{"compound": "orthorhombic Hf2Se5", "space_group": "Cmcm", "method": "r2SCAN+rVV10", "V/N [Å^3/atom]": 26.8}
{"compound": "orthorhombic V8B", "space_group": "Cmcm", "method": "r2SCAN meta-GGA", "V/N [Å^3/atom]": 12.5}